Calculated properties

C in bcc Ta at the Σ = 3 symmetric tilt boundary, GB plane (112), rotation axis [1-10], most favorable segregation site, 1 solute per 0.80 nm² by r²SCAN -> minimum C-Ta distance from the solute 2.07 angstrom, C solute charge from Bader analysis -2.03 e, Voronoi volume of the C solute 10.2 Å³